Simulation summary

Within r2SCAN, rhombohedral LaAl3(BO3)4 [R32, no. 155] is found to have an isochoric specific heat at 298 K of 0.646 J/(g K).

monoclinic BaAgBiSe3 (barium silver bismuth selenide) [P21/m, no. 11] was studied in r2SCAN+rVV10, where its isochoric specific heat at 298 K equals 0.212 J/(g K).